Q: What does PBEsol give for La2TaPt4Si3 in P-4m2?
A: The compression modulus is 161 GPa.

Task: estimate the PET-OMat-S (machine-learned potential) result for Al2 La1 Y1 in Fm-3m, no. 225.
Answer: compression modulus 56 GPa

Q: What does PET-OMat-S (machine-learned potential) give for Hg2PbSiAs4 in I-42m?
A: The compression modulus is 50 GPa.

Q: What does PET-MAD-S 1.6+D3(BJ) (machine-learned potential) give for C1 O2 in P42/mnm, no. 136?
A: The compression modulus is 10 GPa.
Experimentally, C1 O2 (I, Pa-3) has a bulk modulus of 6.1 GPa.